formula  symmetry  system  functional  K0 [GPa]  expt.
trigonal GaIn2PAs2  #156  -  PET-OMAD-S (machine-learned potential)  60  -
wurtzite CdTe  -  -  PBE+D3  39  CdTe (F-43m): bulk modulus 42.9 GPa
Li4Rh2MgPb  R3m  -  MACE-MPA-0 (machine-learned potential)  54  -
tetragonal LaYbTi2O6  #123  -  MACE-MPA-0 (machine-learned potential)  184  -
orthorhombic Sr2BiNbO6  #38  -  PBE  39  -
rhombohedral Hf2FePt3  #166  -  MACE-MPA-0 (machine-learned potential)  214  -
Sr2GaBiO6  Fm-3m  on the lattice of Sr2GaTaO6  PBEsol  184  -
NbSi4C5  P3m1  -  MACE-MPA-0 (machine-learned potential)  180  -